DFT results

At the r2SCAN+rVV10 level, the etch step (*N)2(*NH)Si(OH) + HCl(g) → (*N)(*NH)SiCl(OH) + *NH (HCl breaking the Si-N back bond (to *N)) on β-phase Si3N4 (0001) surface functionalized with OH at 6.0 groups/nm² and NH at 6.0 groups/nm² (1.50 nm² cell) (remark: the surface is metastable, as it has a lower form) shows a length of the new Si-Cl bond in the product of 2.07 Å and a length of the new N-H bond in the product of 1.02 Å. According to r2SCAN+rVV10, the etch step (*O)3Si(CH3) + HCl(g) → (*O)3SiCl + CH4(g) (HCl replacing CH3) on (101) surface of α-cristobalite SiO2 with a single-silanol density of 4.9 nm⁻² (1.63 nm² cell) has a length of the new Si-Cl bond in the product of 2.02 Å. At the r2SCAN+rVV10 level, the etch step (*Si)2(*SiH)SiF + HCl(g) → (*Si)(*SiH)SiClF + *SiH (HCl breaking the Si-Si back bond) on Si(100) 2×1 with both atoms of every dimer bearing one H (1.18 nm² cell) shows a length of the new Si-Cl bond in the product of 2.07 Å and a length of the new Si-H bond in the product of 1.49 Å. At the r2SCAN+rVV10 level, the reaction Si-H* + PCl3 → Si-Cl* + PHCl2 on 2×1 reconstruction of the Si0.5Ge0.5 (100) surface terminated with one hydrogen per dimerized atom (1.22 nm² cell) (remark: one random arrangement of the alloy) shows a length of the new Si-Cl bond in the product of 2.08 Å.